First-principles data

rigid-ion Morse (force field) gives SnTi2Ba3O9 (space group Cmmm) (-2% biaxial strain in the (001) plane) a volume per atom of 13.0 Å³ per atom.

PW91 predicts that fcc Al has an average DOS within approximately ±0.2 eV of the Fermi level of 0.383 states/eV per atom.